Computed values

trigonal cerium titanium oxide CeTi₂O₆ (112̄0) (P3̄1m, no. 162), 5.1 Å film
functional: HSE12
remark: doubtful: it includes the strain energy of another functional's geometry
surface energy: 0.91 J/m2

orthorhombic La-Co-Ga compound LaCo₂Ga₅ (100) (Immm, no. 71), 9.9 Å film
functional: BEEF-vdW
remark: doubtful: it includes the strain energy of another functional's geometry
surface energy: 1.20 J/m2

BaPt3As (Cmcm)
functional: r2SCAN+SOC
density of states within about 0.2 eV of the Fermi level: 0.470 states/eV per atom

In2AlF6 (C2/m), (010) surface, 3.6 Å film
functional: r²SCAN
density of states within about 0.2 eV of the Fermi level: 0.060 states/eV per atom